When Pt8 Ti1 in I4/mmm is calculated with r2SCAN meta-GGA, the contribution of {001} to the surface area of the equilibrium crystal shape (ECS) is 2 %.

We ran r²SCAN+rVV10 on MgZnSn2As4 in I-4 and found that its contribution of {001} to the surface area of the equilibrium crystal shape (ECS) is 1.7 %.

When Si1 Ta3 in P42/n is calculated with r2SCAN meta-GGA, the contribution of {001} to the surface area of the equilibrium crystal shape (ECS) is 3.7 %.

When ordered ZnSn0.5Ge0.5P2 in I-4 is calculated with r²SCAN+rVV10, the contribution of {001} to the surface area of the equilibrium crystal shape (ECS) is 3.1 %.

We ran r²SCAN+rVV10 on Au2 Hg1 Sr2 in P4/mbm and found that its contribution of {001} to the surface area of the equilibrium crystal shape (ECS) is 0.3 %.

We ran r2SCAN meta-GGA on Cl2 Fe2 O4 Sr3 in I4/mmm and found that its contribution of {001} to the surface area of the equilibrium crystal shape (ECS) is 71.1 %.

We ran r²SCAN+rVV10 on ordered ZnSn0.5Si0.5P2 in I-4 and found that its contribution of {001} to the surface area of the equilibrium crystal shape (ECS) is 2.2 %.

We ran r2SCAN meta-GGA on Eu1 Pd2 Si2 in I4/mmm and found that its contribution of {001} to the surface area of the equilibrium crystal shape (ECS) is 0.0 %.

When Ba3 O7 Ta2 in I4/mmm is calculated with r2SCAN meta-GGA, the contribution of {001} to the surface area of the equilibrium crystal shape (ECS) is 47 %.

When Hg1 Li2 Sn1 Te4 in I-42m is calculated with r²SCAN+rVV10 (remark: with most of the surface rearranged), the contribution of {001} to the surface area of the equilibrium crystal shape (ECS) is 11.2 %.

We ran r²SCAN+rVV10 on Ta2Be in I4/mcm and found that its contribution of {001} to the surface area of the equilibrium crystal shape (ECS) is 4.2 %.

We ran r2SCAN meta-GGA on trirutile-type nickel tantalate and found that its contribution of {001} to the surface area of the equilibrium crystal shape (ECS) is 5.7 %.

We ran r2SCAN meta-GGA on ordered Hg0.5Zn0.5Te in P-4m2 and found that its contribution of {001} to the surface area of the equilibrium crystal shape (ECS) is 12 %.

We ran r2SCAN meta-GGA on Cr2 O6 V1 in P42/mnm and found that its contribution of {001} to the surface area of the equilibrium crystal shape (ECS) is 0.0 %.

When O1 Sc2 Y2 in P4/mmm is calculated with r2SCAN meta-GGA, the contribution of {001} to the surface area of the equilibrium crystal shape (ECS) is 8.3 %.

When stannite-type Cu2HgSnSe4 (face: (0 0 1)) is calculated with r2SCAN meta-GGA, the contribution of {001} to the surface area of the equilibrium crystal shape (ECS) is 25.9 %.

We ran r2SCAN meta-GGA on Cu2 Ga2 Sm1 in P4/nmm and found that its contribution of {001} to the surface area of the equilibrium crystal shape (ECS) is 1.2 %.

When Al8 Si1 in I4/mmm is calculated with r2SCAN meta-GGA, the contribution of {001} to the surface area of the equilibrium crystal shape (ECS) is 2.4 %.